Calculations on C(Si)–Ge(Si) in alpha-quartz SiO2 (P3_221) (charge -1, spin 1/2, about C1 symmetry, nucleus: O with 1 Si at 1.60 Å and 1 Ge at 1.81 Å, 1.81 Å from the atom with the most spin) with r2SCAN on HSE06 geometries (remark: this charge is never the stable one) yield an oxygen-17 quadrupole coupling constant (QCC) of -5.89 MHz and a Voronoi atomic spin population ρ of 0.037 electrons.